When a neutral Sc vacancy (site 2 of 3) in Sc5AlN6 in Cmmm (24-atom cell) is calculated with GGA-PBEsol (remark: doubtful), the total spin moment per cell is 0.253 μB and the max. atomic spin moment m_s is 0.036 μB.